InB5P6 in R3, no. 146 | SCAN | formation enthalpy -0.2 eV/atom
NiPSe in P3m1, no. 156 | BEEF-vdW | formation enthalpy -0.1 eV/atom